Within r2SCAN, for the best-conducting or the mean polarisation, Ca6 Li2 O11 Sc4 [P-3m1] is found to have a first plasmon energy E<sub>p</sub> (best-conducting or mean polarisation) of 1.99 eV.
Ba7 Bi8 O24 [R32] was studied in r2SCAN+rVV10, for the best-conducting or the mean polarisation, where its first plasmon energy E<sub>p</sub> (best-conducting or mean polarisation) equals 1.74 eV.
Al11 Cu5 Li16 [P-4m2] was studied in r2SCAN, for the best-conducting or the mean polarisation, where its first plasmon energy E<sub>p</sub> (best-conducting or mean polarisation) equals 2.13 eV.
ThCr2Si2-type LaNi<sub>2</sub>As<sub>2</sub> was studied in r2SCAN, for the best-conducting or the mean polarisation (remark: above a zero of ε1 at 2.23 eV that is too damped to count), where its first plasmon energy E<sub>p</sub> (best-conducting or mean polarisation) equals 16.05 eV.
Within r2SCAN+rVV10, for the best-conducting or the mean polarisation, Bi1 In1 K1 [P4/nmm] (remark: above a zero of ε1 at 1.11 eV that is too damped to count) is found to have a first plasmon energy E<sub>p</sub> (best-conducting or mean polarisation) of 10.05 eV.
Al1 Ni4 Si3 [R3] (wavelength: 1240, thickness: 10) was studied in r2SCAN, for the best-conducting or the mean polarisation (remark: above a zero of ε1 at 0.50 eV that is too damped to count), where its first plasmon energy E<sub>p</sub> (best-conducting or mean polarisation) equals 20.89 eV.
Mo1 O9 Sr3 V2 [P4/mmm] was studied in r2SCAN, for the best-conducting or the mean polarisation, where its first plasmon energy E<sub>p</sub> (best-conducting or mean polarisation) equals 1.84 eV.
Within r2SCAN, for the best-conducting or the mean polarisation, Bi2 Ca1 [Cmcm] is found to have a first plasmon energy E<sub>p</sub> (best-conducting or mean polarisation) of 14.27 eV.
Ag1 Al1 Cu1 Mg1 Se4 [I-4] (wavelength: 1064, thickness: 10) was studied in r2SCAN+rVV10, for the best-conducting or the mean polarisation, where its first plasmon energy E<sub>p</sub> (best-conducting or mean polarisation) equals 1.40 eV.
Ca1 La1 O2 [Fd-3m] was studied in r2SCAN, for the best-conducting or the mean polarisation, where its first plasmon energy E<sub>p</sub> (best-conducting or mean polarisation) equals 2.42 eV.
Cu3 K2 Se3 [P6<sub>3</sub>/mcm] was studied in r2SCAN+rVV10, for the best-conducting or the mean polarisation, where its first plasmon energy E<sub>p</sub> (best-conducting or mean polarisation) equals 1.78 eV.
Cl2 Ge1 Te1 [P2<sub>1</sub>/m] was studied in r2SCAN+rVV10, for the best-conducting or the mean polarisation (remark: above a zero of ε1 at 1.21 eV that is too damped to count), where its first plasmon energy E<sub>p</sub> (best-conducting or mean polarisation) equals 4.72 eV.
Hf1 Mg1 N3 Zr1 [C2/m] was studied in r2SCAN, for the best-conducting or the mean polarisation, where its first plasmon energy E<sub>p</sub> (best-conducting or mean polarisation) equals 2.06 eV.
Ba3 K1 O12 Ta4 [Im-3m] was studied in r2SCAN, for the best-conducting or the mean polarisation, where its first plasmon energy E<sub>p</sub> (best-conducting or mean polarisation) equals 2.11 eV.
Within r2SCAN+rVV10, for the best-conducting or the mean polarisation, Ag3 Ba2 K1 Te6 [Pmmn] is found to have a first plasmon energy E<sub>p</sub> (best-conducting or mean polarisation) of 1.97 eV.
Within r2SCAN, for the best-conducting or the mean polarisation, Ca1 Nd5 P2 S4 [C2/m] is found to have a first plasmon energy E<sub>p</sub> (best-conducting or mean polarisation) of 1.87 eV.
Within r2SCAN+rVV10, for the best-conducting or the mean polarisation, As1 Cu1 O1 Sm1 [P4/nmm] is found to have a first plasmon energy E<sub>p</sub> (best-conducting or mean polarisation) of 1.61 eV.
N3 O13 Ti10 [Cm] was studied in r2SCAN, for the best-conducting or the mean polarisation, where its first plasmon energy E<sub>p</sub> (best-conducting or mean polarisation) equals 1.97 eV.
Li2BaY4Te6 [P3m1] was studied in r2SCAN, for the best-conducting or the mean polarisation (remark: above a zero of ε1 at 0.52 eV that is too damped to count), where its first plasmon energy E<sub>p</sub> (best-conducting or mean polarisation) equals 13.87 eV.
Within r2SCAN, for the best-conducting or the mean polarisation, K8 Mo7 O24 Ta1 [Pm-3m] is found to have a first plasmon energy E<sub>p</sub> (best-conducting or mean polarisation) of 2.04 eV.
Hf1 Li1 S2 [P6<sub>3</sub>/mmc] (wavelength: 633, thickness: 10) was studied in r2SCAN, for the best-conducting or the mean polarisation, where its first plasmon energy E<sub>p</sub> (best-conducting or mean polarisation) equals 1.25 eV.
F12 Ga4 H4 N1 [P3m1] (wavelength: 633, thickness: 10) was studied in r2SCAN, for the best-conducting or the mean polarisation, where its first plasmon energy E<sub>p</sub> (best-conducting or mean polarisation) equals 2.00 eV.
Ba2 C3 [I-43d] was studied in r2SCAN, for the best-conducting or the mean polarisation, where its first plasmon energy E<sub>p</sub> (best-conducting or mean polarisation) equals 2.02 eV.
Within r2SCAN, for the best-conducting or the mean polarisation, Cu1 Ga4 Ni1 [P4/mmm] (remark: above a zero of ε1 at 2.18 eV that is too damped to count) is found to have a first plasmon energy E<sub>p</sub> (best-conducting or mean polarisation) of 14.77 eV.